First-principles data

PBEsol gives antimony incorporated on the vanadium sublattice (Sb$_{V}$) in α-V$_{2}$O$_{5}$ (1 in every 8 substituted) a lattice constant a of 3.575 Å, a lattice constant b of 11.62 Å, a lattice constant c of 4.336 Å, a mean distance from the doped site to its 5 nearest neighbours of 1.950 Å and a change in volume per atom of 1.269 %.
r2SCAN gives tetragonal YSc$_{4}$Ni$_{5}$ [P4/mmm, no. 123] a lattice constant a of 3.198 Å, a lattice constant c of 15.91 Å, a density of 5.737 g/cm³, a mean distance to the nearest neighbour of 2.728 Å and a mean distance from Y to its 14 nearest neighbours of 3.064 Å.